{"formula": "TaHSe", "sg": "P-3m1", "xc": "r²SCAN+rVV10", "enthalpy of formation [eV/atom]": -0.61}
{"formula": "Fe3(O2)4(PO4)2", "sg": "P-1", "xc": "r²SCAN+U+rVV10", "compression modulus [GPa]": 21}
{"formula": "Na₂GeSe₃", "sg": "P2₁/c, monoclinic", "xc": "r²SCAN+rVV10", "compression modulus [GPa]": 20}
{"formula": "CoPdPt₄", "sg": "P4/mmm, tetragonal", "xc": "r2SCAN meta-GGA", "theoretical band gap including spin-orbit coupling [eV]": 0.00}
{"formula": "BaPtGa₃", "sg": "Cmcm, orthorhombic", "xc": "r2SCAN meta-GGA", "plasma energy [eV]": 3.78, "root mean square (RMS) electron velocity on the Fermi surface [×10⁵ m/s]": 5.85, "λ × ρ_0 [×10⁻¹⁶ Ω m²]": 21.7, "min. plasma freq. [eV]": 3.27, "maximum Drude plasma frequency [eV]": 4.03, "ρ × λ (best axis) [×10⁻¹⁶ Ω m²]": 18.9}
{"formula": "NbNi₄Ag", "sg": "F4̄3m, cubic", "xc": "r2SCAN meta-GGA", "Nb 4d projected DOS at the Fermi level (states/eV per Nb atom)": 0.43, "Ni 3d projected DOS at the Fermi level (states/eV per Ni atom)": 0.59, "Ag 4d projected DOS at the Fermi level (states/eV per Ag atom)": 0.032}
{"formula": "YInWO₆", "sg": "P4₂nm, tetragonal", "xc": "r2SCAN meta-GGA", "shear modulus of elasticity [GPa]": 73.9, "E [GPa]": 195, "negative ratio of transverse to axial strain": 0.32, "ρ [g/cm^3]": 6.90, "bulk modulus under hydrostatic loading [GPa]": 181, "universal anisotropy index (5G_V/G_R + K_V/K_R − 6)": 1.7}
{"formula": "LaYTe₂", "sg": "R3m, rhombohedral", "xc": "r²SCAN+rVV10", "single-crystal elastic constant C11 [GPa]": 92.2, "single-crystal elastic constant C12 [GPa]": 36.6, "single-crystal elastic constant C13 [GPa]": 52.1, "single-crystal elastic constant C33 [GPa]": 100, "single-crystal elastic constant C44 [GPa]": 51.8, "single-crystal elastic constant C14 [GPa]": -10.1}
{"formula": "C₁₈H₈B₂N₄O₄", "sg": "P1̄, triclinic", "xc": "r²SCAN+rVV10", "CBM effective mass [mₑ]": 3.40}
{"formula": "Nb₂V₃Ni", "sg": "R3̄m, rhombohedral", "xc": "r2SCAN meta-GGA", "net spin moment [Bohr magnetons per atom]": 0.00}
{"formula": "CuBrCl₃", "sg": "P1̄, triclinic", "xc": "r²SCAN+rVV10", "Cu 3d projected DOS at the Fermi level (states/eV per Cu atom)": 0.088, "Br 4p projected DOS at the Fermi level (states/eV per Br atom)": 0.12, "Cl 3p projected DOS at the Fermi level (states/eV per Cl atom)": 0.080}
{"formula": "NbIrCuIn", "sg": "F-43m", "xc": "r²SCAN shifted to the HSE06 gap", "absorption coefficient at 589 nm from direct transitions [per μm]": 86, "ideal PCE at 0.5 μm absorber thickness (direct transitions only) [%]": 11.6}